Computed values

## Mn2FeCo3P3 (Amm2)
DFT-LDA results
remark: doubtful: it includes the strain energy of another functional's geometry
energy of mixing from MnCoP and FeCoP in the P-62m structure: -3.248 meV/atom